Computed values

crystal & space group & method & electron effective mass for density of states calculations [m0] & effective density of states for electrons at T = 300 K [per cm³] & splitting between the lowest and second-lowest conduction bands [eV] & hole effective mass mh* [m0] & hole DOS mass mdh [m0] & NV (300 K) [per cm³] \\
\hline
Fr₅HBr₄ & I4/mmm & r2SCAN+rVV10 & 0.65 & 1.3e+19 & 0.50 & 1.8 & 3.3 & 1.5e+20 \\